Q: What does ωB97X-D3(BJ) give for gaseous AsHEt (name: ethylhydridoarsenic)?
A: The net Hirshfeld charge on the As atom is 0.08 e, the Hirshfeld charge of the monatomic H ligand on the As center is -0.03 e, the Hirshfeld fragment charge of C2H5 is -0.05 e, the spin population (Hirshfeld) of the arsenic atom is 0.89, the spin population (Hirshfeld) of the terminal hydrogen attached to the central arsenic is 0.03 and the Hirshfeld spin population of the C2H5 ligand is 0.08.

Q: What does ωB97X-D3(BJ) give for gaseous AsMe2(NCO)⁻ (doublet, in loosely held pieces, anion of: (isocyanato)dimethylarsine)?
A: The net Hirshfeld charge on the As atom is 0.05 e and the spin population (Hirshfeld) of the arsenic atom is 0.80.

Task: estimate the ωB97X-D3(BJ) result for gaseous AsF3⁻ (doublet, anion of: arsenic trifluoride).
Answer: net Hirshfeld charge on the As atom 0.09 e, algebraically smallest Hirshfeld charge of an individual fluorine atom -0.41 e, most positive Hirshfeld charge on a single F atom -0.27 e, spin population (Hirshfeld) of the arsenic atom 0.83 and Hirshfeld spin population ρ_spin of each F 0.06

Task: estimate the ωB97X-D3(BJ) result for gaseous AsBr2⁺ (singlet, cation of: arsenic dibromide).
Answer: net Hirshfeld charge on the As atom 0.61 e and Hirshfeld charge on each Br atom 0.19 e

Q: What does ωB97X-D3(BJ) give for gaseous AsOBr3⁻ (doublet, anion of: tribromooxoarsenic)?
A: The net Hirshfeld charge on the As atom is 0.33 e, the net Hirshfeld charge on the O atom is -0.45 e, the Hirshfeld charge on each Br atom is -0.30 e, the spin population (Hirshfeld) of the arsenic atom is 0.21, the spin population (Hirshfeld) of the oxygen atom is 0.03 and the Hirshfeld spin population ρ_spin of each Br is 0.26.

Task: estimate the ωB97X-D3(BJ) result for gaseous As(NH2)3⁺ (doublet, cation of: triaminoarsine).
Answer: net Hirshfeld charge on the As atom 0.60 e, net charge of each amido ligand from Hirshfeld population analysis 0.13 e, spin population (Hirshfeld) of the arsenic atom 0.41 and Hirshfeld spin population of each amido (NH₂) group 0.20

Task: estimate the ωB97X-D3(BJ) result for gaseous AsH(iPr)⁺ (singlet, rearranged, cation of: hydrido(isopropyl)arsenic).
Answer: net Hirshfeld charge on the As atom 0.52 e

Q: What does ωB97X-D3(BJ) give for gaseous AsCl2(NEtMe) (name: dichloro(ethylmethylamino)arsine)?
A: The net Hirshfeld charge on the As atom is 0.35 e, the algebraically smallest Hirshfeld charge of an individual chlorine atom is -0.18 e, the most positive Hirshfeld charge on a single Cl atom is -0.14 e and the net Hirshfeld charge on the ethylmethylamide ligand is -0.03 e.